Simulation summary

crystal, space group, system, functional, largest persistent d-electron local moment in the paramagnet [μB], maximum instantaneous local moment of a d shell [μB], quasiparticle mass enhancement
MoSnS₂Te₂, P6̄m2, -, PBEsol+DMFT, 0.088, 1.789, 1.074
VWCN, Amm2, on the lattice of NbWCN, PBEsol+DMFT, 0.089, 1.756, 1.195
TiHfC, Pmn2₁, -, PBEsol+DMFT, 0.121, 1.555, 1.078
BaPdP2, Cmcm, -, PBEsol+DMFT, 0.011, 0.777, 1.013
ε-Ti2N, P42/mnm, -, PBEsol+DMFT, 0.071, 1.561, 1.183
Zn₂Fe₂Ge, P3̄m1, -, PBEsol+DMFT, 1.378, 2.069, 3.589
Ni₂FeMgC, P4/mmm, "-1.5% uniaxial deformation along [100], cell otherwise fixed", PBEsol+DMFT, 0.734, 1.816, 1.875
MoWCSi, Pmm2, -, PBEsol+DMFT, 0.095, 1.724, 1.060